First-principles data

Crystal & Case & Functional & Remark & Result \\
\hline
(101) face of low cristobalite (SiO$_{2}$) carrying 4.9 NH$_{2}$ per nm² & reaction N-H* + AlCl3 → N-AlCl2* + HCl (first ligand exchange), cell cross-section 1.63 nm² parallel to the surface & RPBE//r2SCAN+rVV10 & not checked against measurements; the surface is metastable, as it has a lower form & adsorption energy of the reactant before it reacts (negative values mean binding) -1.45 eV; overall reaction energy, from separated reactants to separated products -0.20 eV; energy change from the separated reactants to the separated products, at the energetically preferred site found -0.26 eV; reaction energy to the adsorbed product state, referenced to the separated reactants, before desorption -0.28 eV; desorption energy of the volatile product 0.08 eV \\
Cl-terminated Si(001)-(2×1) & reaction AsH3(g) + Cl* → AsH2* + HCl(g) (exchange with a surface group; the two bonds swap partners) at a surface Ge atom next to Si, calculated in a cell of 2.36 square nanometers & RPBE//r2SCAN+rVV10 & not checked against measurements & ΔE$_{ads}$ of the pre-reaction complex (negative when bound) 0.08 eV; energy of the separated products relative to the separated reactants 0.12 eV; ΔE$_{rxn}$ from separated reactants to products still adsorbed on the surface 1.09 eV \\
hydrogen-terminated Si(111) surface & reaction GeH2(g) + H* → GeH3* (insertion in a surface bond) at a surface Si atom, calculated in a cell of 1.15 square nanometers & RPBE//r2SCAN+rVV10 & not checked against measurements & ΔE$_{ads}$ of the pre-reaction complex (negative when bound) -0.35 eV; product energy relative to the isolated reactants -1.65 eV \\
Cl-covered Ge(001)-2×1 & reaction H2(g) + Cl* → H* + HCl(g) (exchange with a surface group; the two bonds swap partners) at a surface Ge atom, 2.56 nm² cell & ωB97M-V//r2SCAN+rVV10 & not checked against measurements & adsorption energy of the reactant before it reacts (negative values mean binding) -0.04 eV; overall reaction energy, from separated reactants to separated products 0.45 eV; reaction energy to the adsorbed product state, referenced to the separated reactants, before desorption 0.31 eV; desorption energy of the volatile product 0.14 eV \\
hydroxylated bixbyite In$_{2}$O$_{3}$(111) surface with a bridging OH density of 3.4 nm⁻² & reaction O-H* + SnMe4 → O-SnMe3* + CH4 (first ligand exchange), cell cross-section 1.78 nm² parallel to the surface & RPBE//r2SCAN+rVV10 & not checked against measurements & adsorption energy of the reactant before it reacts (negative values mean binding) 0.37 eV; overall reaction energy, from separated reactants to separated products 0.00 eV; energy change from the separated reactants to the separated products, at the energetically preferred site found -0.42 eV; reaction energy to the adsorbed product state, referenced to the separated reactants, before desorption 0.28 eV; desorption energy of the volatile product -0.28 eV \\
GaN(10$\bar{1}$0) with Ga-NH$_{2}$ and N-H surface groups, one on each top Ga and N atom & reaction N-H* + SiMe3(NMe2) → N-SiMe3* + HNMe2 (first ligand exchange), cell cross-section 0.99 nm² parallel to the surface & RPBE//r2SCAN+rVV10 & not checked against measurements & adsorption energy of the reactant before it reacts (negative values mean binding) 0.38 eV; overall reaction energy, from separated reactants to separated products 0.39 eV; reaction energy to the adsorbed product state, referenced to the separated reactants, before desorption 0.60 eV; desorption energy of the volatile product -0.21 eV \\
fluorinated α-Al2O3(0001), with 15.3 F per nm² & ligand transfer F* + TiCl4 → Cl* + TiFCl3, which hands Cl to a top Al atom (originally bonded to 3 O and 3 F), 1.37 nm² cell & r2SCAN+rVV10 & not checked against measurements & ΔE$_{ads}$ before reaction (negative if bound) -0.34 eV; reaction energy from the separated reactants to the separated products, in the surface's lowest form found 0.93 eV \\
clean AlN(10-10) & reaction Ga(C2H5)3(g) → Ga(C2H5)2* + C2H5* (dissociative adsorption; Ga(C2H5)2 goes to the N atom and C2H5 to the Al atom) at two bonded surface atoms (bare Al and bare N), 1.23 nm² cell & r2SCAN+rVV10 & not checked against measurements & adsorption energy of the reactant before it reacts (negative values mean binding) -2.64 eV; reaction energy ΔE, separated reactants → product -2.90 eV \\